{"formula": "3C-SiC", "sg": "F-43m", "case": "Sn on C's site, charge +2, 2 unpaired electrons, no free-carrier scattering, 1e20 defects/cm³", "xc": "HSE06 (partly with r²SCAN force constants) + T-matrix and Boltzmann transport", "remark": "the same calculation in r2SCAN missed its lab check on dopants that give free carriers; the defect's scattering is probably a little low; leaves out scattering by the defect's spin or reorientation; may not be converged in the phonon mesh; rough, as its electronic state depends on the k-points", "LTC at 300 K with the defect modelled solely by changes in interatomic force constants [W m-1 K-1]": 216}
{"formula": "GaInZnO4", "sg": "R3m, rhombohedral", "case": "gallium-site silver, ordered model, neutral, 1e20 defects/cm³", "xc": "PBEsol (partly with r²SCAN force constants) + T-matrix and Boltzmann transport", "remark": "the same calculation in r2SCAN missed its lab check; the real, disordered material conducts heat much less well", "in-plane (⊥ c) lattice thermal conductivity at 300 K [W m-1 K-1]": 20.1, "κ_ph(300 K) along c [W m-1 K-1]": 15.0}